Computed values

Be1 Se2 Zn1 (No. 31), start: r²SCAN, carriers: holes
functional: G₀W₀@r2SCAN, with spin-orbit coupling where it matters, at 300 K
valence-band density of states mass from G₀W₀: 0.72 m_e

HfTi2O (Cmmm)
functional: r2SCAN
E_form: -1.55 eV per atom

LiBeSb (F-43m), (111) surface
functional: r2SCAN+rVV10
γ_surf: 0.83 J m⁻²

Ga5Ti6O16 (R-3m)
functional: r2SCAN
remark: the magnetic order is undecided
net magnetization: 0.00 μB per atom

Ag5 Au2 In5 O48 S12 (No. 10)
functional: HSE06
E_form: -1.25 eV per atom

Be2GaPN4 (I-4)
functional: r2SCAN
clamped-ion permittivity ε∞ computed with the r2SCAN functional: 4.57

Ga4 O7 Sn1 (No. 31)
functional: r2SCAN
density ρ: 4.84 g/cm^3
decomposition energy (negative if stable): 95 meV per atom
energy of cohesion: 4.75 eV per atom

ordered In0.75Ga0.25N (No. 31), (210) face
functional: r2SCAN
γ_surf: 1.50 J m⁻²

Bi2 Ni1 Sm5 (No. 55), (100) face, spin-paired calculation
functional: r2SCAN
γ_surf: 0.80 J m⁻²

CsZr2Au3Ga3 (P-6m2), no spin
functional: r2SCAN+rVV10
density ρ: 9.00 g/cm^3
energy of cohesion: 4.21 eV per atom
DOS(EF): 0.583 per eV per atom

Cu3Au-type Pt3Ge
functional: r2SCAN
density ρ: 17.95 g/cm^3
decomposition energy (negative if stable): 110 meV per atom
energy of cohesion: 5.44 eV per atom
DOS(EF): 0.35 per eV per atom

Sr8SiTe5Br2 (I4/mmm)
functional: r2SCAN+rVV10
shear modulus G: 22 GPa
E-modulus: 54 GPa

Hf3AlBiN2 (P2/m)
functional: r2SCAN
net magnetization: 0.00 μB per atom

cristobalite-type BPO4
functional: DD-r2SCANH
theoretical E_gap: 12.16 eV

Hf9 Os8 Pd8 Ti3 (No. 12), (001) face
functional: r2SCAN
γ_surf: 1.77 J m⁻²

Fe3 Pt1 (No. 223), (110) face
functional: r2SCAN+rVV10
electron work function: 3.90 eV